DFT results

1. ZrCuAs$_2$ in P4/nmm: r2SCAN meta-GGA resistivity–mean free path product along the worst axis 41.6 ×10⁻¹⁶ Ω m²
2. V$_6$FeCo in P4/mmm: r2SCAN meta-GGA elastic shear modulus 77.6 GPa, Young's modulus 201 GPa, negative ratio of transverse to axial strain 0.29, density ρ 7.02 g cm⁻³, incompressibility K 161 GPa, universal anisotropy 0.48
3. Mg2Zr3Au3 in P63/mcm: r2SCAN meta-GGA resistivity–mean free path product along the worst axis 43.4 ×10⁻¹⁶ Ω m²
4. NiSnTe$_4$ in P2/m: r2SCAN+rVV10 DOS at the Fermi level 0.37 per eV per atom